{"formula": "H interstitial near the Si(001) interface with Al₂O₃", "case": "0.8 Å into the Si from interface 1, the upper (001) face of Si against Al2O3, bonded to 1 O at charge +1, bonded to 1 Si at charge -1", "xc": "HSE06", "remark": "one site in one model; shallow levels aren't counted; its depth differs with its charge", "equilibrium charge state for any Fermi level position in the Si gap [e]": 1}